At the PBEsol level, BaPdAlSi2 in No. 119 shows an E_form of -0.59 eV atom⁻¹.

At the LAK level, ZrTiNSe in No. 187 shows an E_form of -1.43 eV atom⁻¹.